Task: estimate the PBEsol on r2SCAN geometries result for an extra B atom in amorphous W2N (relaxed from the largest voids, mean over sites) (remark: not checked against measurements; a learned potential made the glass; the glass settled further at some sites).
Answer: formation energy in the B-rich limit (bulk B reference) 0.12 eV

Task: estimate the r²SCAN result for an interstitial Ru atom (Ru<sub>i</sub>) in orthorhombic Mo<sub>2</sub>C (dimolybdenum carbide) [#60] (remark: not checked against measurements; a lower, disordered structure isn't counted).
Answer: Ru defect formation energy (reference: elemental bulk Ru) 5.31 eV

Task: estimate the r²SCAN result for Si interstitial in a-TaC (initially placed in the largest voids and relaxed, averaged over sites) (remark: not checked against measurements; a learned potential made the glass; the glass settled further at some sites).
Answer: formation energy in the Si-rich limit (bulk Si reference) 0.21 eV

Q: What does PBE0-D3(BJ) on r2SCAN+rVV10 geometries give for one H2O molecule in Si<sub>4</sub>O<sub>5</sub>N<sub>2</sub> in non-crystalline form (lowest-energy interstitial site of one cell, centre 2.3 Å from the nearest pristine host atom, shortest contact with the host H···O 1.82 Å) (remark: not checked against measurements; a learned potential made the glass; for the intact gas, which may also react with the glass)?
A: The energy of solution from the gas phase (negative if energetically favourable) is -0.58 eV.

Q: What does PBEsol on rescaled r2SCAN geometries give for N trapped at a vacancy of C in TaC [Fm-3m] (N next to 6 Ta, including the vacancy's formation, N taken from NH3 with release of H2, removed C referred to the pure element) (remark: not checked against measurements)?
A: The E<sub>sol</sub> (no ZPE) is 0.31 eV and the solution energy including r2SCAN zero-point energy is -0.12 eV.

Task: estimate the r2SCAN+rVV10 result for one NH3 molecule in amorphous silicon oxycarbide with 9% C and no H (modelled as Si42C10O64) (at one cell's lowest site, centred 2.42 Å from the nearest atom of the undisturbed glass, closest contact N to Si 2.03 Å) (remark: not checked against measurements; the glass is a bond-switching model; for the intact gas, which may also react with the glass).
Answer: energy of solution from the gas phase (negative if energetically favourable) -0.76 eV and zero-point vibrational energy (ZPVE) correction to the solution energy 0.16 eV

Q: What does r2SCAN+rVV10 on rescaled r2SCAN geometries give for bromine trapped by the aluminum vacancy in tetragonal CuAl<sub>2</sub> (copper dialuminide) [#140] (Br coordinated by 6 Al and 4 Cu, vacancy formation energy included, Br from HBr releasing H<sub>2</sub>, removed Al referenced to elemental Al) (remark: not checked against measurements)?
A: The E<sub>sol</sub> (no ZPE) is 2.28 eV and the solution energy including r2SCAN zero-point energy is 2.28 eV.

Task: estimate the r²SCAN result for I trapped at a vacancy of Sc in Al3Sc [Pm-3m] (I next to 3 Sc and 9 Al, one Al atom moved from its own site to a site of Sc, including the vacancy's formation, I taken from HI with release of H2, removed Sc referred to the pure element) (remark: not checked against measurements).
Answer: E<sub>sol</sub> (no ZPE) 5.67 eV and zero-point-corrected energy of solution ΔE<sub>sol</sub> 5.68 eV

Q: What does optB86b-vdW on r2SCAN geometries give for Zn on Ti's site in TiAl3 [I4/mmm] (rich limits set by the pure elements or spontaneous vacancies, ignoring other compounds) (remark: not checked against measurements)?
A: The solution energy of Zn under Ti-rich conditions, relative to bulk Zn is 2.32 eV and the solution energy of Zn under Al-rich conditions, relative to bulk Zn is 0.71 eV.

Task: estimate the r²SCAN result for hydrogen trapped by the tantalum vacancy in hexagonal TaN (tantalum nitride) [#189] (lowest-energy Ta site, H coordinated by 3 Ta and 6 N, vacancy formation energy included, H referenced to H<sub>2</sub> gas and Ta to the pure element) (remark: not checked against measurements).
Answer: E<sub>sol</sub> (no ZPE) 2.75 eV and zero-point-corrected energy of solution ΔE<sub>sol</sub> 2.85 eV

Q: What does RPBE on r2SCAN geometries give for Si replacing Hf (SiHf) in cubic HfN (hafnium nitride) [#225] (remark: not checked against measurements)?
A: The Si impurity formation energy, referenced to bulk Si and bulk Hf is 4.50 eV.

Task: estimate the r²SCAN result for one boron atom captured by a single vacancy in hexagonal Ru (ruthenium) [#194] (boron uptake from B<sub>2</sub>H<sub>6</sub> with H<sub>2</sub> evolution, at a site bordered by 8 Ru, counting the cost of creating the vacancy) (remark: not checked against measurements).
Answer: E<sub>sol</sub> (no ZPE) 2.12 eV and zero-point-corrected energy of solution ΔE<sub>sol</sub> 1.73 eV

Task: estimate the PBE0-D3(BJ) on r2SCAN+rVV10 geometries result for one N2 molecule in amorphous Al2SiO5 (at one cell's lowest site, centred 2.48 Å from the nearest atom of the undisturbed glass, closest contact N to O 2.48 Å) (remark: not checked against measurements; a learned potential made the glass).
Answer: energy of solution from the gas phase (negative if energetically favourable) 0.84 eV

Q: What does rev-vdW-DF2 on r2SCAN+rVV10 geometries give for one N2 molecule in SiOCN glass (H atomic fraction 11%, model stoichiometry Si<sub>40</sub>O<sub>40</sub>N<sub>18</sub>C<sub>10</sub>H<sub>14</sub>) (lowest-energy interstitial site of one cell, centre 2.8 Å from the nearest pristine host atom, shortest contact with the host N···H 2.56 Å) (remark: not checked against measurements; the glass is a bond-switching model; for the intact gas, which may also react with the glass)?
A: The energy of solution from the gas phase (negative if energetically favourable) is -0.28 eV.

Q: What does r2SCAN+rVV10 give for one CO molecule in phosphosilicate glass (PSG) with P:Si = 1:8 (Si<sub>32</sub>P<sub>4</sub>O<sub>74</sub> model) (lowest-energy interstitial site of one cell, centre 3.19 Å from the nearest pristine host atom, shortest contact with the host C···O 3.13 Å) (remark: not checked against measurements; the glass is a bond-switching model)?
A: The energy of solution from the gas phase (negative if energetically favourable) is -0.33 eV and the zero-point vibrational energy (ZPVE) correction to the solution energy is 0.02 eV.

Task: estimate the RPBE on r2SCAN geometries result for Mo on Nb's site in Nb [Im-3m] (remark: not checked against measurements).
Answer: Mo defect formation energy (reference: elemental bulk Mo) -0.20 eV